Computed values

O vacancy with two H inside, in amorphous InGaZnO (cation ratio In:Ga:Zn = 5:1:3), E_F = E_CBM, μ referenced to ½O2 and ½H2 by DD-PBE0 (remark: a learned potential made the glass; not checked against measurements) → standard deviation of the site-dependent formation energy for the charge state q = +2 0.33 eV, standard deviation of the site-dependent formation energy for the charge state q = 0 0.59 eV
amorphous In-Ga-Zn oxide (In:Ga:Zn = 2:1:1), O atom (bonded to 1 In, 1 Ga and 2 Zn; 2.67 Å from the defect) at an O vacancy holding one H (charge +1; as H on metal; the missing O was bonded to 2 In and 1 Ga; nearest metals In at 2.1 Å, In at 2.4 Å, Zn at 2.6 Å, Ga at 2.7 Å and Zn at 3.1 Å) by r²SCAN (remark: not checked against measurements; a learned potential made the glass; without the cell's charged background, about 0.2 eV higher per unit of positive charge; with the core hole its sign may differ) → initial-state O 1s core-level binding energy shift relative to the O average in the defect-free film 0.73 eV, initial-state oxygen 1s core-electron binding energy minus that of the same atom without the defect 0.17 eV
non-crystalline In–Ga–Zn oxide with [In]:[Ga]:[Zn] = 5:1:6, Zn atom (bonded to 4 O at 1.89 to 2.09 Å), melt-quench model no. 3, without defects by r²SCAN (remark: such values missed their lab check; a learned potential made the glass) → electric quadrupole interaction constant C_Q(⁶⁷Zn) 20.8 MHz, quadrupole asymmetry parameter η 0.38
(101)-oriented α-cristobalite SiO2 with a single-silanol surface concentration of 4.9 × 10¹⁴ cm⁻², surface O atom (bonded to H and Si, and to Ru of the adsorbate; level with the adsorbate-free surface's top heavy atom) beside the adsorbed product of the step O-Ru(C5H5)(CO)2* + H2O → O-Ru(OH)(CO)2* + CpH (earlier: RuCpEt(CO)2 binds at O-H and loses Et as C2H6), surface concentration Γ = 0.61 nm⁻² by PBEsol ΔSCF on r2SCAN+rVV10 geometries (remark: its lab check passed, but had no case like this; the product may have lower forms) → O 1s core-electron binding energy (CEBE) from the adsorbate-free substrate's vacuum level on a scale anchored to one measured line 539.49 eV, O 1s chemical shift referenced to the substrate's own O 1s line 1.55 eV
amorphous InGaZnO4 quenched at 270 K/ps, In atom (bonded to 5 O; 3.50 Å from the defect) at interstitial H (charge -1; as H on metal; nearest metals Ga at 1.8 Å, Zn at 1.8 Å, Zn at 2.0 Å, Ga at 2.7 Å and In at 3.5 Å) by LAK on r2SCAN geometries (remark: such values missed their lab check, which had only other elements; a learned potential made the glass; usually not the lowest form at this charge) → ¹¹⁵In quadrupolar coupling constant C_Q 152 MHz
gas-phase dissociative electron attachment e⁻ + Ta(NtBu)(NEtMe)3 → Ta(NEtMe)3⁻ + NtBu by PBE0-D3(BJ)//ωB97X-D3(BJ) (remark: not checked against measurements; the double hybrid and the other functionals disagree) → 0 K thermochemical threshold energy 6.20 eV
diamond cubic silicon, Ru interstitial, charge +1, spin 1/2, about D2d symmetry, nucleus: Ru with 10 Si at 2.44 to 2.77 Å, part of the defect and with the most spin by r2SCAN on HSE06 geometries → N↑ − N↓ in the atom's Voronoi cell 0.526 electrons
Si-terminated tetragonal WSi2(112) surface with one Si atom at 0.5 Å depth replaced by Cl, off-site relaxation of Cl by r2SCAN+rVV10 on rescaled rev-vdW-DF2 geometries (remark: the same calculation in rev-vdW-DF2 missed its lab check on pure metals; a whole plane shifted sideways, so it may depend on the slab's size; metastable, as the impurity lies lower away from the site) → substitution energy of Cl for Si (Cl referenced to gas-phase HCl minus ½ H2, Si to solid Si) -0.43 eV, impurity segregation energy, E(this site) − E(same site type 4.4 Å deep) -4.71 eV
monoclinic HfO2 in P21/c, interstitial Cu, net spin 0 μB at charge +1 and 1 μB at charge 0 by r²SCAN (remark: one charge is never the lowest (negative U); from an extrapolated curve; such values missed their lab check) → relaxation energy in charge state 0, from the equilibrium geometry of charge state +1 0.95 eV, Huang–Rhys factor in charge state 0, starting from the geometry of charge state +1 27
CsHgBr3 in Pm-3m, r2SCAN structure by r2SCAN with spin–orbit coupling (remark: without dispersion, so weakly bound layers or chains may lie too far apart) → Sharvin conductance per unit area through the (001) plane 0.0520 ×10¹⁵ S/m², Sharvin conductance per unit area through the (110) plane 0.0581 ×10¹⁵ S/m², Sharvin conductance per unit area through the (111) plane 0.0590 ×10¹⁵ S/m²
the reaction CCCCC* → CCC* + C2* on Mo(321) by harmonic transition-state theory on optB88-vdW//rev-vdW-DF2 (remark: the same calculation in rev-vdW-DF2 missed its lab check on barriers) → log10(k_f/s⁻¹) at 200 °C 7.4, log10(k_f/s⁻¹) at 300 °C 8.4, log10(k_f/s⁻¹) at 400 °C 9.2, log10 of the site-normalized backward rate constant in s⁻¹ at unit coverages, 300 °C 2.6
hafnium–lead neutral-atom pair in isolation, state: lowest found, energy reference: free atoms by scalar-relativistic r2SCAN (remark: not checked against measurements) → pair interaction energy at an interatomic distance of 0.45 Å 7793.9 eV, pair interaction energy at an interatomic distance of 0.5 Å 5450.2 eV, pair interaction energy at an interatomic distance of 0.6 Å 2792.2 eV, pair interaction energy at an interatomic distance of 0.7 Å 1547.3 eV, pair interaction energy at an interatomic distance of 0.8 Å 897.3 eV, pair interaction energy at an interatomic distance of 0.9 Å 539.8 eV
the reaction CH3NCH* → CH2NCH* + H* on Si-terminated TaSi2(10-12) by harmonic transition-state theory on rev-vdW-DF2 (remark: this method missed its lab check on barriers) → log10(k_f/s⁻¹) at 200 °C 1.3, log10(k_f/s⁻¹) at 300 °C 3.3, log10(k_f/s⁻¹) at 400 °C 4.8
polycrystalline gold (fcc) interconnect line with a 0.5 nm insulating liner, aspect ratio 2, 295 K, diffuse walls, grain length = line width by LAK + a Boltzmann-Landauer line model (remark: not checked against measurements; some of the line model's inputs missed their lab checks; the functionals differ widely on the bulk resistivity; the grain boundaries' resistance may not be converged; the grain boundaries' resistance may depend on the cell) → resistance per length, 8 nm wide trench 1550 Ω/μm, resistance per length, 10 nm wide trench 807 Ω/μm, resistance per length, 15 nm wide trench 261 Ω/μm, resistance per length, 20 nm wide trench 122 Ω/μm, resistance per length, 50 nm wide trench 13.0 Ω/μm
decomposition of surface-bound COOH to surface-bound COH and oxygen adatom on Ru(0001) by RPBE//rev-vdW-DF2 (remark: not checked against measurements) → reaction energy for separately adsorbed reactants and products -0.57 eV
bare Cu(111), reaction RuO4 → RuO4* (between the inhibitors) at a full inhibitor layer of benzotriazole (bound by benzotriazole → C6H4N3* + ½ H2; 4.7 per nm²), less one molecule per cell,, 1.48 nm² cell by r2SCAN+rVV10 (remark: not checked against measurements; the inhibitors move aside, over an unknown barrier; the top may be a constrained point on the way into the layer) → energy of the transition state with respect to the separated reactants -0.54 eV
Ta(NMe2)5 adsorbed on hydroxylated α-Al2O3(0001), with 15.3 bridging OH per nm², undissociated, 0.73 molecules/nm² by rev-vdW-DF2//r2SCAN+rVV10 (remark: not checked against measurements) → adsorption energy, negative when adsorption is favourable -0.76 eV
self-trapped-hole peroxide center with net charge +2 in amorphous In-Ga mixed oxide ([In]:[Ga] = 1:2), within a few Å of an O site at E_V, initial d(O–Ga) = 1.84, 1.87, 1.89 Å by DD-PBE0 (remark: a learned potential made the glass; not checked against measurements, and a related check on crystals missed; a single hole may be bound too weakly; one site in one model) → effective correlation energy U -1.07 eV
adsorbed CH3O on the Co/Si-terminated (100) surface of CoSi, 1.17 nm² surface supercell by optB88-vdW//rev-vdW-DF2 (remark: not checked against measurements; the surface itself rearranges) → mean energy of formation per adspecies at a surface density of 6.8 nm⁻², relative to CH4(g), H2O(g) and H2(g) 0.20 eV
decomposition of surface-bound Rh(CH2CHCH2)3 to surface-bound Rh(CH2CHCH2)2(CH2CHCH) and hydrogen adatom on Rh(211) by RPBE//rev-vdW-DF2 (remark: this method puts whole depositions too far uphill) → reaction energy for separately adsorbed reactants and products -0.36 eV
gas-phase dissociative electron attachment e⁻ + NiCl2(NHMe2) → NiCl2⁻ + HNMe2 by PBE0-D3(BJ)//ωB97X-D3(BJ) (remark: not checked against measurements) → 0 K thermochemical threshold energy -1.41 eV
polar o-phase of Hf0.5Zr0.5O2 (Pca2_1) with Si substituting 6.25% of the cations and 3.12% of the O sites left vacant without charge compensation, fully relaxed, one Hf15Zr15Si2O62 special quasirandom structure (SQS), single-domain, x_1 along the long axis and x_3 along P, with P referenced to fluorite by HSE06 (remark: not checked against measurements; the polar phase is strongly distorted) → elastic constant C44 78 GPa, elastic constant C55 13 GPa, elastic constant C66 83 GPa
amorphous In-Ga oxide (In:Ga = 1:1), O vacancy (charge +1; the missing O was bonded to 3 In and 1 Ga; nearest metals In at 1.9 Å, In at 2.1 Å, Ga at 2.4 Å, In at 2.6 Å and In at 3.8 Å) by r²SCAN (remark: not checked against measurements; a learned potential made the glass; this form is never the stable one in HSE06) → rms width of the whole ESR spectrum from In, Ga and H hyperfine coupling 323.6 mT, standard deviation of the full EPR spectrum due to In, Ga and H hyperfine splittings excluding the largest-contributing nucleus 40.6 mT, spin participation number divided by the number of atoms in the cell (N ≈ 180) 0.045
4H-silicon carbide, Si-on-C antisite defect complexed with a B dopant on a C site, 4H structure, charge state +1, defect point group C1 by r²SCAN → mean separation of the defect's boron atom from 3 neighbouring silicon atoms 1.938 Å, net integrated spin magnetization 0 μB